According to HSE06 on r²SCAN geometries, an O atom (bonded to 2 In and 2 Ga; 3.18 Å from the defect) at an O vacancy (charge 0; the missing O was bonded to 2 In and 1 Ga; nearest metals Ga at 1.1 Å, In at 2.0 Å, In at 3.0 Å, Zn at 3.2 Å and In at 3.6 Å) in InGaZnO$_4$ (amorphous, quench rate = 270 K/ps) (remark: such values missed their lab check; a learned potential made the glass; includes a lasting rearrangement of the glass) has a quadrupole coupling C_Q of ¹⁷O of 3.52 MHz.